Computed values

* GeSb2Te4 (R3m, rhombohedral), point defect Ru_Ge, 1 out of 4: HSE06 calculated gap between filled and empty levels 0.019 eV
* calcium ruthenium oxide (CaRuO4) (I41/amd, tetragonal), point defect La_Ca, 1 out of 6: r2SCAN calculated widest gap near the Fermi level 0.878 eV, calculated gap between filled and empty levels 0.000 eV
* Pt2Pd2Ni5 (C2/m), (001) surface, 11.0 Å film: HSE06 (remark: doubtful: it includes the strain energy of another functional's geometry) surface energy 1.50 J/m²
* Ba2AuO2Br (R-3m, rhombohedral), (11-20) surface, film 8.6 angstroms in thickness: PBEsol electron affinity 1.39 eV
* cesium copper silver oxide (Cs2CuAgO2) (Fmmm, orthorhombic): PBEsol volume 24.9 Å³ per atom
* Zr2ZnIn, (100) film, about 11 Å thick ({110} on the underlying tetragonal axes), with Cd for the outermost In: HSE03 work function 3.88 eV
* AlAsSiS, point defect Ga_Al in a sheet, 1 out of 12: PBEsol (remark: doubtful) ionization energy 5.62 eV
* ScV4Al8 (I4/mmm), Ga substituting for Al (10-fold site), 1 in 16: r²SCAN+SOC substitution energy -0.06 eV
* vanadium iron silicide (V2Fe3Si) (P63/mmc, hexagonal): r2SCAN density of states within about 0.4 eV of the Fermi level 0.730 states/eV per atom, spin polarisation near the Fermi level 37.29 %, largest spin moment on one atom 2.038 μB
* beryllium mercury telluride (BeHg6Te7) (R3, rhombohedral), point defect Cd_Hg (site 1 of 2), 1 out of 12: r2SCAN substitution energy -0.73 eV
* PdNi6 intermetallic (I4/mmm, tetragonal), point defect Cd_Pd, 1 out of 5: r²SCAN+rVV10 density of states within about 0.4 eV of the Fermi level 1.153 states/eV per atom, spin polarisation near the Fermi level -73.31 %, net spin moment of the cell 23.35 μB, largest spin moment on one atom 0.830 μB
* ordered YTe0.5S0.5 (R3m, rhombohedral), (11-20) surface, film 5.9 angstroms in thickness: PBEsol density of states within about 0.2 eV of the Fermi level 0.656 states/eV per atom